formula  space group  case  method  remark  result
atomic H adsorbed on Rh(111) precovered with 1.9 (EtCp) per nm²  -  1.57 nm² cell  rev-vdW-DF2  this method missed its lab check on clean surfaces; the clean surface's cell may differ in width  E_ads − E_ads(clean surface), positive if weaker 0.03 eV
amorphous TiO2 with 4.1 OH/nm²  -  reaction [C4H10O3P]* + Ru(tmm)(CO)3 → [C4H10O3P]Ru(tmm)(CO)2* + CO (Ru(tmm)(CO)3 = tricarbonyl(trimethylenemethane)ruthenium) at a full inhibitor layer of butylphosphonic acid (bound by BuPO3H2 + OH* → PC4H10O3* + H2O; 3.4 per nm²), less one molecule per cell,, lateral cell area: 1.46 nm²  HSE06-D3(BJ)//r2SCAN+rVV10  not checked against measurements; one patch of a glass that a learned potential made; the reference layer relaxed to a lower form  reaction energy from the separated reactants to the separated products 0.91 eV
a-InGaO (In:Ga = 1:5)  -  O atom (bonded to 3 Ga; 2.60 Å from the defect) at an O vacancy holding two H (charge +2; as one H on metal and a hydroxyl; the missing O was bonded to 3 Ga; nearest metals Ga at 2.0 Å, Ga at 2.2 Å, Ga at 2.6 Å, Ga at 3.2 Å and Ga at 3.4 Å)  HSE06 on r2SCAN geometries  such values missed their lab check; a learned potential made the glass  C_Q (e²qQ/h) of ¹⁷O 5.76 MHz
a-Zn2SiO4  -  reaction Si-O + H2O → Si-OH + H-O of one molecule with one Si-O bond, at one 1.66 Å bond picked as typical, with the attacked Si bonded to 4 O, and the leaving O to 2 Si and 1 Zn at angles of 120° and 121° to the bond, with the molecule beside it, before it reacts  r2SCAN+rVV10  a learned potential made the glass; other bonds change too  Bader charge on the attacked Si atom 3.22 e; Bader effective charge of the departing O atom -1.64 e; Bader charge of the oxygen from the molecule -1.32 e; Bader effective charge of the H atom that undergoes transfer 0.66 e
amorphous InGaZnO4  -  O atom (bonded to 2 In, 1 Ga and 1 Zn; 2.92 Å from the defect) at an O vacancy holding one H (charge -1; as H on metal; the missing O was bonded to 1 In, 1 Ga and 1 Zn; nearest metals Zn at 2.0 Å, In at 2.1 Å, Ga at 2.2 Å, Ga at 2.6 Å and Ga at 2.9 Å)  HSE06 on r2SCAN geometries  such values missed their lab check; a learned potential made the glass; it may ionize in a larger cell; metals trap two of the electrons, and in HSE06 such forms are almost never as stable as charge +1  C_Q (e²qQ/h) of ¹⁷O -1.67 MHz
amorphous Si3N4 with 4.3 NH2 and 4.3 NH per nm²  -  etch step (*N)3Si(NH2) + HF(g) + H2O(g) → (*N)2SiF(NH2) + *NH + H2O(g) (HF breaking the Si-N back bond, with H2O as the proton's relay), at the Si that starts bonded to N at 1.72, N at 1.75, N at 1.77 and N at 1.77 Å, whose 1.77 Å bond breaks, 1.16 nm² cell  r2SCAN+rVV10  not checked against measurements; one patch of a glass that a learned potential made; one site of one small amorphous model; the surface is metastable, as it has a lower form  pre-reaction coadsorption energy of the two molecules (negative values indicate binding) -1.40 eV
the reaction OH* → H* + O* on Al/Ir-terminated IrAl(110)  -  -  r2SCAN+rVV10//rev-vdW-DF2  not checked against measurements  energy change of the surface reaction, each species adsorbed on its own -0.42 eV
amorphous WO3 surface bearing 4.1 OH groups per square nanometer, a model of the native oxide on W metal  -  reaction butanal → butanal* (bound by its C and its O), cell footprint 1.46 nm², gas pressure set to 10 Pa  transition-state theory on optB88-vdW//r2SCAN+rVV10  r2SCAN+rVV10 missed its lab check on sticking probabilities; a higher saddle may lie on the way; an unconfirmed saddle; from a constrained structure, not a true saddle; one patch of a glass that a learned potential made; with estimated vibrations  log k (base 10, k in s⁻¹) for the surface reaction from the adsorbed state at 250 °C 1.5
the gas-phase dissociation TiCl2(OtBu) → TiCl2 + OtBu  -  -  ωB97M-V//ωB97X-D3(BJ)  not checked against measurements  dissociation energy at 0 K 4.58 eV
amorphous oxide with a metal composition of In:Ga:Zn = 4:1:1  -  O vacancy holding two H (charge +2)  r²SCAN  not checked against measurements; a learned potential made the glass; without the cell's charged background, about 0.2 eV higher per unit of positive charge; with the core hole its sign may differ; some sites include a lasting rearrangement of the glass  initial-state O 1s BE shift (avg. over non-OH O within 4 Å of the defect vs. same atoms without it, avg. of 4 sites) 0.16 eV; initial-state O 1s ⟨EB(with defect) − EB(without defect)⟩ over the same non-OH O atoms within 4 Å of the defect (minimum of 4 sites) 0.09 eV; initial-state O 1s binding energy shift (averaged over non-hydroxyl O within 4 Å of the defect, relative to the same atoms in the defect-free structure, maximum of 4 sites) 0.24 eV
gaseous c-C4F7  -  name: heptafluorocyclobutyl radical  binary-encounter-Bethe (BEB) theory on Hartree-Fock orbitals with an ωB97M-V threshold  -  total electron-impact ionization cross section at the peak 11.5 Å²
m-HfO2  -  W_Hf, charge 0, spin 1, about C1 symmetry, nucleus: W with 7 O at 2.02 to 2.19 Å, part of the defect and with the most spin  PBEsol on HSE06 geometries  -  Voronoi spin population of the atom 1.381 electrons
zinc-blende BP  F-43m  C on B's site, neutral, 1 unpaired electron, 1e20 defects/cm³  PBEsol (partly with r2SCAN force constants) + T-matrix and Boltzmann transport  the same calculation in r2SCAN missed its lab check; leaves out scattering by the defect's spin or reorientation; from a small supercell, whose images affect the defect strongly; sensitive to a small gap between the defect's levels  relative lowering of the 300 K lattice thermal conductivity 11 %; defect contribution to the thermal resistivity at room temperature 0.26 m K/kW
WSe2 (2H, freestanding monolayer, 2% biaxial compression) with N in place of one Se atom  -  -  rev-vdW-DF2  not checked against measurements  zero-charge defect formation energy, reservoirs N2 gas and elemental solid Se 0.84 eV
amorphous carbon-doped silicon oxide (SiCOH) with a methyl/Si molar ratio of unity (represented by Si22C22O33H66)  -  one Ar atom, at the bottleneck of one simulation cell, centered 2.17 Å from the nearest atom of the unperturbed glass, shortest guest–host contact Ar···H 2.64 Å  r2SCAN+rVV10  not checked against measurements; the glass is a bond-switching model  overall permeation barrier along the optimal minimum-energy path (MEP) through the glass, referenced to the isolated gas species 0.26 eV; ETS − E_min for diffusion (TS: highest point of the easiest path through the glass, min: lowest-energy site) 0.48 eV; zero-point energy (ZPE) correction to the energy barrier for permeation 0.01 eV
Ru  P63/mmc  I1 stacking fault on (0001)  RPBE on r2SCAN geometries  not checked against measurements  planar fault energy 311 mJ/m²
GaN (space group P63mc) with 1.39% Sn occupancy of the Ga sites (6.1×10²⁰ Sn atoms per cm³)  -  regularly spaced neutral dopants, constrained to the pristine r2SCAN cell  r²SCAN  not checked against measurements  SOC correction to EF − EC in a rigid-band model of the pristine host at equal electron density 0.000 eV
AlN  P6_3mc, no. 186  hydrogen interstitial at a perfect basal screw dislocation with b = 1/3⟨11-20⟩, Burgers vector 1/3⟨11-20⟩, line along ⟨11-20⟩, core structure: shuffle set, in the middle of a six-membered ring, one defect per 12.4 Å of line  HSE06 on r2SCAN geometries  not checked against measurements  thermodynamically stable defect charge state at the core, midgap Fermi level 1 e; equilibrium charge state q in the bulk for EF = E_VBM + Eg/2 1 e; +1/-1 charge-state transition energy at the dislocation core, referenced to the bulk valence band edge 3.69 eV; ε(+1/-1) − E_VBM in the bulk 3.24 eV
methylated amorphous SiO2 with 2.8 Si-CH3/nm² and 1.4 OH/nm² (model of SiOCH)  -  reaction O-H* + HfCp(OMe)3 → O-Hf(C5H5)(OMe)2* + MeOH (HfCp(OMe)3 = (cyclopentadienyl)trimethoxohafnium), cell footprint 1.45 nm², gas pressure set to 10 Pa  transition-state theory on optB88-vdW//r2SCAN+rVV10  r2SCAN+rVV10 missed its lab check on sticking probabilities; one patch of a glass that a learned potential made; the slab may have a lower form  Arrhenius activation energy of the surface reaction starting from the adsorbed state at 250 °C 0.10 eV; log k (base 10, k in s⁻¹) for the surface reaction from the adsorbed state at 250 °C 12.1; log10 of the rate constant of the reverse reaction in s⁻¹ at 250 °C 8.9; log10 of the reaction probability at 250 °C 0.0
[VO2Cl(OH)]⁻(aq) + Cl⁻(aq) + H⁺(aq) ⇌ [VO2Cl2]⁻(aq) + H2O  -  -  ωB97M-V/SMD//B3LYP-D4 with 12 explicit outer waters  not checked against measurements, and ωB97M-V/SMD's mean absolute error on binding constants is 1.8 log units  base-10 logarithm of the equilibrium constant at 25 °C -4.4; ΔrG° at 25 °C 25.1 kJ mol⁻¹
initially bare TiN(100), then modified (N replaced by O: 1.4 per nm²)  -  recoil ejection of TiO from the surface, kick along the outward normal to the group TiO as a whole with ligands that it shared with its neighbours, which has 4 Ti-N and 4 O-Ti bonds to the surface and whose Ti lies 0.20 Å below the highest atom, 0.71 nm² cell at 0 K, one trajectory after a recoil of 11.17 eV  r2SCAN molecular dynamics  -  instantaneous restoring force experienced by the TiO moiety at time 9.22 fs 2.91 eV/Å; instantaneous restoring force experienced by the TiO moiety at time 19.4 fs 4.29 eV/Å; instantaneous restoring force experienced by the TiO moiety at time 30.78 fs 5.13 eV/Å; instantaneous restoring force experienced by the TiO moiety at time 44.48 fs 3.21 eV/Å; instantaneous restoring force experienced by the TiO moiety at time 60.38 fs 1.81 eV/Å; instantaneous restoring force experienced by the TiO moiety at time 82.83 fs 1.34 eV/Å
gas-phase reaction Si3H8 → SiH2(SiH3) + SiH3  -  -  r2SCAN-D4//PBE0-D3(BJ)  -  BDE at 298 K 290.9 kJ mol⁻¹
amorphous MoO3 with 4.1 OH per nm² (a model of molybdenum's native oxide)  -  tricarbonyl(trimethylenemethane)ruthenium adsorbed on a full inhibitor layer of acetic acid (bound by AcOH + OH* → C2H3O2* + H2O; 4.1 per nm²), less one molecule per cell,, 1.46 nm² cell, gas at 10 Pa  transition-state theory on optB88-vdW//r2SCAN+rVV10  not checked against measurements; a structure isn't fully relaxed; one patch of a glass that a learned potential made; the reference layer relaxed to a lower form; with estimated vibrations  log10 of the fractional coverage of physisorbed or chemisorbed intact molecules in equilibrium with the gas at 250 °C, not counting reactions -7.6
fluorinated hexagonal La2O3(0001), with 15.0 F per nm²  -  band of the La-F stretch of F bonded to three La (one mode per cell), 1.2 nm² cell  r2SCAN+rVV10  one of several forms of this termination  d_avg of the bonds involved in the stretching mode 2.421 angstrom; Cartesian interatomic force constant along the bond 3.3 eV/Å²
4H-SiC(0001), with one OH on each top Si atom  -  RuO4 adsorbed, 0.98 nm² cell  transition-state theory on r2SCAN+rVV10  not checked against measurements; an electron probably moves on adsorption; on the hexagonally stacked one of this polytype's two terraces  activation energy for molecular desorption from the Arrhenius equation at 250 °C 0.28 eV; base-10 logarithm of the Arrhenius A factor for non-dissociative desorption in s⁻¹ at 250 °C 15.2; log10 of the molecular desorption rate constant in s⁻¹ at 150 °C 11.8; log10 of the molecular desorption rate constant in s⁻¹ at 250 °C 12.4; log10 of the molecular desorption rate constant in s⁻¹ at 350 °C 12.9; log10 of the molecular desorption rate constant in s⁻¹ at 450 °C 13.1
fluorinated monoclinic ZrO2(-111), with 18.0 F per nm²  -  etch step *ZrF4 + HCl(g) → *ZrF4-Cl + H (on 1 O) (HCl splitting its H-Cl bond), at a site with one Zr that starts bonded to O at 1.97, O at 1.99, O at 2.24, F at 2.02, F at 2.07, F at 2.16 and F at 2.36 Å, 1.33 nm² cell  r2SCAN+rVV10  not checked against measurements; the surface is metastable, as it has a lower form  adsorption energy ΔE_ads of the unreacted species (more negative = more strongly bound) -0.39 eV
perovskite-type BaZrO3  -  (110) film at +2% biaxial strain, space group Ibam, pseudocubic axes a ≤ b  LDA  the same calculation in r2SCAN+rVV10 missed its lab check; r2SCAN+rVV10 missed a lab check of how strain shifts anatase's soft mode  soft phonon frequency for polarization along a 88 cm-1; soft-mode frequency (E ∥ b) 88 cm-1; c-axis soft-mode frequency 105 cm-1; relative weight of the soft mode in the phonon part of the permittivity (E ∥ a) 0.35; ratio of the soft-mode dielectric strength to the ionic permittivity along b 0.36; soft-mode fraction of the ionic dielectric constant along c 0.62
CpH adsorbed on Si-terminated MnP-type RhSi(011) (axes b < a < c)  -  -  rev-vdW-DF2  this method missed its lab check  ΔE_ads (negative for stable adsorption) -1.77 eV; formation energy w.r.t. CH4(g) + H2(g) 4.23 eV
a-GaZnO (Ga:Zn = 1:5)  -  O atom (bonded to 1 Ga and 3 Zn; 2.88 Å from the defect) at interstitial H (charge -1; as H on metal; nearest metals Zn at 1.6 Å, Zn at 1.8 Å, Zn at 2.6 Å, Ga at 2.9 Å and Zn at 3.2 Å)  HSE06 on r2SCAN geometries  such values missed their lab check; a learned potential made the glass; usually not the lowest form at this charge  C_Q (e²qQ/h) of ¹⁷O -2.59 MHz
product complex of the gas-phase reaction HfCp2Cl2 + Si(OH)2(OSiH3)2 → Hf(OSi(OH)(OSiH3)2)CpCl2 + CpH  -  singlet; second reactant: a molecular model of a geminal silanol; surface modeled: silica  PBE0-D3(BJ)//ωB97X-D3(BJ)  not checked against measurements  ΔH(298 K) relative to separated reactants -57.0 kJ mol⁻¹
aqueous-phase conversion of [Ga(OH)2(H2O)4]⁺ to [Ga(OH)3(H2O)2] with release of H2O and H⁺  -  -  ωB97M-V/SMD//B3LYP-D4 with 12 explicit outer waters plus a DLPNO-CCSD(T) correction found without them  the same calculation in ωB97M-V/SMD missed its lab check; the method's mean absolute error on like measurements is 1.9 log units  negative base-10 logarithm of the acid dissociation constant at 25 °C 3.4
wurtzite ZnO (10-10) slab model (space group P63mc, 2 cation layers, no substrate)  -  bare surfaces  HSE06 on r2SCAN+rVV10 geometries  not checked against measurements; the film left that phase as it relaxed, and what it became depends on the search; the k-mesh can miss a band edge  mean IE of the two faces 6.71 eV; electron affinity χ (two-surface average) 3.76 eV; computed bandgap energy (counting any surface states) 2.9 eV